orthorhombic Mn₂Hg₅Ga [#55] / DFT-PBEsol (remark: not the ground state) / density 12.53 g/cm³ / mean distance to the nearest neighbour 2.712 Å / lattice constant a 5.529 Å / lattice constant b 13.18 Å / lattice constant c 4.300 Å / mean distance from the Hg site to its 12 nearest neighbours 3.133 Å
TaCoNi2Al4 [P4/mmm] / MS-PBEl / magnetic moment 0.14 μB per atom
orthorhombic ordered Ge₀.₅Si₀.₅O₂ [#43], +1.5% uniaxial strain along [001] / DFT-r2SCAN / hole mass (harmonic mean over directions) 2.245 m_e / energy relative to the unstrained cell 0.720 meV/atom / uniaxial stress, positive in tension 1.119 GPa
hexagonal Li₂Ba₂PBi [#187] / PET-OMat-S (machine-learned potential) (remark: without LO-TO splitting) / highest zone-center phonon 364 cm⁻¹
rhombohedral Ga₅N₃P₂ [#160], +3% biaxial strain in the (0001) plane / r2SCAN-L / theoretical band gap 0.00 eV
rhombohedral Ni₂AuAl₄ [#166] / r2SCAN+rVV10 / density of states within about 0.2 eV of the Fermi level 0.419 states/eV per atom
tetragonal LaAsO₄ [#141], -1% biaxial strain in the (001) plane / DFT-HSE06 / theoretical band gap 6.09 eV
CaAgAuSiTe3Se [P1] / DFT-HSE06 / electron effective mass 0.46 electron masses
trigonal Cd₅ZnS₃Se₃ [#156], -2.25% biaxial strain in the (10-10) plane, other dimensions held / DFT-PBEsol / hole mass (harmonic mean over directions) 0.248 m_e / energy relative to the unstrained cell 12.04 meV/atom / mean in-plane stress, positive in tension -3.219 GPa
monoclinic NaCrHfTe₄ [#8], spins alternating (110) planes / DFT-PBEsol / largest spin moment on one atom 2.924 μB / energy relative to the ferromagnetic start 22.55 meV per Cr atom
monoclinic AuNiO₂ [#15], on the lattice of AgNiO2 / DFT-r2SCAN / magnetic moment 0.32 μB per atom
Hf2Mn3Fe [R-3m], +2.25% biaxial strain in the (10-10) plane, other dimensions held / DFT-PBEsol / magnetic moment 0.57 μB per atom